Simulation summary

AuIrSe4 (P2/m, monoclinic) was studied in r²SCAN+rVV10, where its magnetic moment equals 0.00 μB per atom. Ag16ZnBe7Ge8S32 (I-4, tetragonal) was studied in r²SCANh, where its density equals 4.50 g/cm³ and its energy above competing phases equals 1 meV/atom. Within r2SCAN, Gd3N2S (P-3m1) is found to have a bulk modulus of 131 GPa. Within r2SCAN, MgHf2Ni9 (R-3m, rhombohedral) is found to have a shear modulus of 77 GPa and a Young's modulus of 202 GPa. NiAs-type PtSn was studied in PBEsol, where its magnetic moment equals 0.00 μB per atom. PtGe64 (R-3m, rhombohedral) was studied in r2SCAN, where its shear modulus equals 52 GPa and its Young's modulus equals 125 GPa. B4 magnesium selenide was studied in r²SCAN+rVV10, where its formation energy equals -1.45 eV per atom. Experimentally, MgSe (phase not stated) has a formation enthalpy of -65.2 kcal/mol, or -1.41 eV/atom (298 K). Sr2Zn3Ge (Fmmm, orthorhombic) was studied in r²SCAN+rVV10, where its density equals 5.07 g/cm³, its energy above competing phases equals 49 meV/atom, its cohesive energy equals 2.57 eV/atom and its states at Fermi level equals 0.46 per eV per atom.